| Formula | Symmetry | Case | lab value | Functional | Remark | Result |
|---|---|---|---|---|---|---|
| Nb6RuPd | Pm-3 | (211) slab | - | r²SCAN | - | work function φ 3.9 eV |
| Sc6Rh7Al16 | Fm-3m | neutral missing Al atom | - | r²SCAN | - | change in total supercell magnetisation on introducing a vacancy 0.00 μB |
| Ba2ZnO3 | C2/c | - | - | r²SCAN+rVV10 | - | modulus of rigidity 38 GPa; Young's modulus 101 GPa |
| LaNb7O12 | P2_1/c | Zn interstitial | - | the study of a defect (r²SCAN, against HSE06's band edges, with one trapped carrier's self-interaction removed) | - | E_form (mid-gap Fermi level, growth conditions favoring the defect) 1.81 eV; formation energy of the interstitial with the Fermi level at midgap, referenced to the pure element 1.81 eV |
| Sr3Ga2O6 | P2_1 | - | - | r²SCAN+rVV10 | - | effective mass of electrons 0.41 m0 |
| Ti2Rh5Al | Pbam | (201) slab | - | r²SCAN | - | work function φ 4.7 eV |
| Hf4N3 | R3m | Br interstitial | - | r²SCAN | with the framework broken | binding energy of a single interstitial Br atom -2.84 eV |
| gallium antimonide-I | - | (110) slab | ionisation energy = 4.79 eV (single crystal, (110) face, 1x1 surface) | r²SCAN | - | ionization potential 4.7 eV |
| Ag2TeS3 | Cc | - | - | r²SCAN | - | magnetization M 0.0 Bohr magnetons per atom |
| ScGa7N8 | Cm | (010) surface | - | r²SCAN+rVV10 | - | surface energy σ 2.6 J m-2 |
| K2VS2F | P-3m1 | - | - | HSE | - | theoretical minimum vertical gap between the valence and conduction bands 2.17 eV |
| wolframite-type magnesium molybdate | - | (010) slab | - | r²SCAN | - | surface energy σ 0.6 J m-2 |
| Pr2Zr2O7 (praseodymium zirconate) | Fd-3m | - | - | r²SCAN (on a learned potential's structures, which DFT didn't relax again where its forces were small, with any size correction from that potential's own relaxations) | - | hydrogen interstitial migration energy for three-dimensional diffusion 0.393 eV |
| Li24Nb7SbO32 | R3m | - | - | HSE | - | magnetization M 0.0 Bohr magnetons per atom |
| CsAuSiSe3 | C2/m | - | - | r²SCAN+rVV10 | - | E_form -0.8 eV/atom |
| Ti5Si3 | P63/mcm | interstitial N | - | r²SCAN | - | binding energy of a single interstitial N atom 3.91 eV; volume change on inserting one N atom -2.6 Å3; N-induced change in net cell magnetic moment (one atom added) 0.00 μB |
| Ti3NiC | Cmcm | (130) slab, ISPIN = 1 | - | r²SCAN | - | surface energy σ 2.1 J m-2 |
| NaSnSbTe3 | P3m1 | - | - | r²SCAN+rVV10 | - | magnetization M 0.0 Bohr magnetons per atom |
| Al2IrO6 | P321 | - | - | r²SCAN+rVV10 | - | max. atomic moment 1.04 μB; saturation magnetic polarisation Js 0.00 T; ferromagnetic stabilization energy relative to the lowest competing magnetic order -87.2 meV per magnetic atom |
| Sr3Co2O6 | R-3c | - | - | r²SCAN+rVV10 | - | K0 138 GPa |
| Cu2In2Te3S | C2 | neutral missing S atom | - | r²SCAN | - | change in total supercell magnetisation on introducing a vacancy 0.00 μB |
| Ag2Al2SeS3 | C2 | Pt replacing Al | - | r²SCAN, against HSE06's band edges | - | donor transition level below the conduction band minimum 2.10 eV; acceptor ionization energy ΔEA from the valence band edge 1.58 eV; energy separation between the deepest defect level and the nearest band edge 1.33 eV |
| UZrC2 | R-3m | (10-14) slab | - | r²SCAN | - | surface energy σ 1.6 J m-2 |
| dolomite-type BaSn(BO3)2 | - | - | - | HSE06 with spin-orbit coupling where it matters, over all directions | - | effective mass of electrons 0.68 m0 |